{"formula": "GeSb2S4", "sg": "R3m", "case": "Ti_Sb (site 1 of 2), 1 out of 8", "xc": "r2SCAN+rVV10", "remark": "doubtful: the moment doesn't fit the electron count, so bands are partly filled on this k-mesh", "net magnetic moment of the simulation cell (spin only) [Bohr magnetons]": 0.794, "maximum site-projected spin moment [Bohr magnetons]": 0.590}
{"formula": "beta-potassium carbonate", "sg": "C2/c", "case": "B_C, 25% B substitution", "xc": "LAK", "net magnetic moment of the simulation cell (spin only) [Bohr magnetons]": 1, "maximum site-projected spin moment [Bohr magnetons]": 0.302}
{"formula": "MgZnW2O8", "sg": "P2", "case": "neutral V_W (site 2 of 2), 24-atom host supercell", "xc": "DFT-LDA", "net magnetic moment of the simulation cell (spin only) [Bohr magnetons]": 6, "maximum site-projected spin moment [Bohr magnetons]": 1.197}
{"formula": "Ca4Te3Se", "sg": "Pm-3m", "case": "Bi substituting for Ca (next to 2 Se and 4 Te), 25% Bi", "xc": "PBE+D3", "remark": "doubtful", "net magnetic moment of the simulation cell (spin only) [Bohr magnetons]": 0.361, "maximum site-projected spin moment [Bohr magnetons]": 0.151}
{"formula": "Cd2Cl3Br", "sg": "P3m1", "case": "S substituting for Br, 1 in 4", "xc": "r2SCAN+D3(BJ)", "net magnetic moment of the simulation cell (spin only) [Bohr magnetons]": 1, "maximum site-projected spin moment [Bohr magnetons]": 0.549}
{"formula": "Na3SbSeS3", "sg": "R3m", "case": "Mo_Sb, 1 out of 4", "xc": "r2SCAN+rVV10", "net magnetic moment of the simulation cell (spin only) [Bohr magnetons]": 1, "maximum site-projected spin moment [Bohr magnetons]": 0.587}
{"formula": "2H-molybdenum disulfide", "case": "Bi_Mo, 1-in-8 doping, with +1% equibiaxial strain parallel to (0001)", "xc": "r²SCAN", "remark": "doubtful", "net magnetic moment of the simulation cell (spin only) [Bohr magnetons]": 1.018}
{"formula": "Cu2GaAlO4", "sg": "P-3m1", "case": "neutral Ga vacancy, 32-atom cell", "xc": "WC", "net magnetic moment of the simulation cell (spin only) [Bohr magnetons]": 3, "maximum site-projected spin moment [Bohr magnetons]": 0.197}
{"formula": "fluorite cadmium fluoride", "case": "neutral V_Cd, 24-atom host supercell", "xc": "GGA-PBE", "net magnetic moment of the simulation cell (spin only) [Bohr magnetons]": 2, "maximum site-projected spin moment [Bohr magnetons]": 0.150}
{"formula": "platinum ditelluride", "case": "P_Te in a sheet, 4.17% P substitution", "xc": "DFT-LDA", "remark": "doubtful", "net magnetic moment of the simulation cell (spin only) [Bohr magnetons]": 0.500, "maximum site-projected spin moment [Bohr magnetons]": 0.158}
{"formula": "lithium iodate", "sg": "P3", "case": "Sn_I, 1 out of 6", "xc": "GGA-PBEsol", "net magnetic moment of the simulation cell (spin only) [Bohr magnetons]": 0.998, "maximum site-projected spin moment [Bohr magnetons]": 0.105}
{"formula": "GeSb2STe3", "case": "neutral V_Sb (site 2 of 2) in a sheet, 28-atom host supercell", "xc": "revTPSS", "remark": "doubtful", "net magnetic moment of the simulation cell (spin only) [Bohr magnetons]": 0.234, "maximum site-projected spin moment [Bohr magnetons]": 0.040}
{"formula": "Si2N2O", "sg": "Cmc21", "case": "Al substituting for Si, 1 in 12", "xc": "GGA-PBEsol", "remark": "doubtful", "net magnetic moment of the simulation cell (spin only) [Bohr magnetons]": 0.185, "maximum site-projected spin moment [Bohr magnetons]": 0.025}
{"formula": "NaPt2Se3", "sg": "P63mc", "case": "neutral Na-on-Pt antisite (6-fold site), 24-atom cell", "xc": "GGA-PBE", "remark": "doubtful: the moment doesn't fit the electron count, so bands are partly filled on this k-mesh", "net magnetic moment of the simulation cell (spin only) [Bohr magnetons]": 0.773, "maximum site-projected spin moment [Bohr magnetons]": 0.123}
{"formula": "MgZnSe2", "sg": "P3m1", "case": "As_Se (next to 1 Mg and 3 Zn), 1 out of 18", "xc": "PBE+D3(BJ)", "remark": "doubtful: the moment doesn't fit the electron count, so bands are partly filled on this k-mesh", "net magnetic moment of the simulation cell (spin only) [Bohr magnetons]": 0.510, "maximum site-projected spin moment [Bohr magnetons]": 0.240}
{"formula": "Fe3NiO4", "sg": "Pmmm", "case": "Ga_Fe (site 1 of 2), +1% (001) biaxial strain ({110} of the parent cubic lattice), 8.33% Ga-doped", "xc": "GGA-PBEsol", "net magnetic moment of the simulation cell (spin only) [Bohr magnetons]": 47.92, "maximum site-projected spin moment [Bohr magnetons]": 3.641}